r²SCAN predicts that a Ga atom (bonded to 5 O; 3.66 Å from the defect) at interstitial H (charge -1; as H on metal; nearest metals Ga at 1.5 Å, Ga at 3.0 Å, Ga at 3.0 Å, Ga at 3.2 Å and Ga at 3.3 Å) in amorphous In-Ga-O with In:Ga = 1:5 (remark: not checked against measurements; a learned potential made the glass; usually not the lowest form at this charge; without the cell's charged background, about 0.2 eV higher per unit of positive charge; with the core hole its sign may differ) has an initial-state Ga 1s binding energy relative to the average for gallium in the defect-free film of 0.05 eV and a ΔE_B(Ga 1s, initial state) with respect to the same site in the defect-free cell of -0.11 eV.
r²SCAN gives a Ga atom (bonded to 4 O; 2.34 Å from the defect) at interstitial H (charge -1; as a hydroxyl; nearest metals Ga at 2.3 Å, Zn at 2.5 Å, In at 2.6 Å, In at 2.8 Å and Zn at 2.8 Å) in amorphous indium gallium zinc oxide with an atomic ratio of In:Ga:Zn = 3:1:2 (remark: not checked against measurements; a learned potential made the glass; it may ionize in a larger cell; metals trap two of the electrons, and in HSE06 such forms are almost never as stable as charge +1; without the cell's charged background, about 0.2 eV higher per unit of positive charge; with the core hole its sign may differ) an initial-state Ga 1s binding energy relative to the average for gallium in the defect-free film of 0.27 eV and a ΔE_B(Ga 1s, initial state) with respect to the same site in the defect-free cell of 0.22 eV.
r²SCAN predicts that a Ga atom (bonded to 4 O; 3.78 Å from the defect) at an O vacancy holding one H (charge -1; as H on metal; the missing O was bonded to 1 In, 1 Ga and 1 Zn; nearest metals Ga at 1.7 Å, Zn at 1.7 Å, In at 2.4 Å, Ga at 2.6 Å and In at 2.9 Å) in amorphous InGaZnO4 (remark: not checked against measurements; a learned potential made the glass; it may ionize in a larger cell; metals trap two of the electrons, and in HSE06 such forms are almost never as stable as charge +1; without the cell's charged background, about 0.2 eV higher per unit of positive charge; with the core hole its sign may differ) has an initial-state Ga 1s binding energy relative to the average for gallium in the defect-free film of -0.09 eV and a ΔE_B(Ga 1s, initial state) with respect to the same site in the defect-free cell of -0.15 eV.
r²SCAN predicts that a Ga atom (bonded to 4 O; 3.91 Å from the defect) at interstitial H (charge -1; as H on metal; nearest metals Zn at 1.8 Å, In at 2.0 Å, Zn at 2.0 Å, Ga at 3.1 Å and Zn at 3.6 Å) in amorphous In-Ga-Zn oxide (In:Ga:Zn = 1:3:2) (remark: not checked against measurements; a learned potential made the glass; usually not the lowest form at this charge; includes a lasting rearrangement of the glass; without the cell's charged background, about 0.2 eV higher per unit of positive charge; with the core hole its sign may differ) has an initial-state Ga 1s binding energy relative to the average for gallium in the defect-free film of 0.25 eV and a ΔE_B(Ga 1s, initial state) with respect to the same site in the defect-free cell of -0.10 eV.